We ran r²SCAN on Fe2PtO (iron platinum oxide) (C2) and found that its volume scaling exponent of the magnetic moment is 0.12 and its bulk modulus (K) is 134 GPa.
When Fe4AlGe (iron aluminum germanide) (C2/m) is calculated with r²SCAN, the volume scaling exponent of the magnetic moment is 0.68 and the bulk modulus (K) is 151 GPa.
We ran r²SCAN on V3CrIn2C2 (vanadium chromium indium carbide) (P3m1) and found that its volume scaling exponent of the magnetic moment is 3.50 and its bulk modulus (K) is 138 GPa.
We ran r²SCAN on Ba3Zn2Ga4 (P-6m2) and found that its volume scaling exponent of the magnetic moment is 0.06 and its bulk modulus (K) is 38.4 GPa.